DFT results

When rutile VO2 (P42/mnm) is calculated with r2SCAN-L, the D(E) averaged from about 0.4 eV below to about 0.4 eV above EF is 0.506 states/eV per atom, the spin polarisation in the vicinity of the Fermi level is 96.93 % and the largest single-site spin moment (m_max) is 1.078 μ_B.
When a (11-20) slab of Ti2GaC (R3m, no. 160) (d_slab = 4.6 Å) is calculated with DFT-r2SCAN, the mean nearest-neighbour distance is 2.193 Å, the z_max − z_min of the slab's atomic positions is 2.951 Å and the minimum distance between any two atoms is 2.003 Å.
We ran DFT-r2SCAN on Te substituting for As in K4Cu2AsSb (Amm2) (1 in 4) and found that its calculated largest eigenvalue gap in the neighborhood of the Fermi level is 1.004 eV and its calculated E_LUMO − E_HOMO is 0.000 eV.
We ran DFT-PBEsol on the (11-20) surface of BeHgS2 (R3m) (7.5 Å film) and found that its surface energy is 0.2 J m-2.